Task: estimate the HSE06@PBE result for the aluminum indium arsenide Al5InAs6 in Cm, no. 8.
Answer: calculated bandgap 2.06 eV